| Formula | Space group | Case | Method | Remark | Result |
|---|---|---|---|---|---|
| Ba₃Zr₂O₇ | I4/mmm, tetragonal | - | r²SCAN | - | V/N 16.1 Å³/atom |
| SrZnSb₂ | P4/nmm, tetragonal | Ca replacing Sr, 1 out of 8 | MS1 | doubtful: it includes the strain energy of another functional's geometry | ΔE_sub 0.31 eV |
| Ge₃S₂I₂ | C2/m, monoclinic | - | GAM | - | theoretical bandgap energy 1.15 eV |
| CoCl₃ | C2/m, monoclinic | 2D form, 1L | rVV10 | - | cleaving energy 0.29 J/m² |
| Co₂Pt₆Ni(010) surface | Fmmm, orthorhombic | 11.2 Å thick layer | BEEF-vdW | doubtful: it includes the strain energy of another functional's geometry | surface energy σ 1.56 J/m² |
| Ti₄RhAg | - | (110)-cut slab, slab thickness of about 8 Å | HISS | - | theoretical bandgap energy 0.00 eV |
| W₅Mo₃ | Pmm2, orthorhombic | - | HSEsol | - | DOS within ~0.4 eV of EF 0.373 states/eV per atom |
| Ag₄Si | P-42₁c, tetragonal | - | PET-OMat-S (machine-learned potential) | - | lowest ω_opt(Γ) (< 0 if imaginary) 45.57 cm-1 |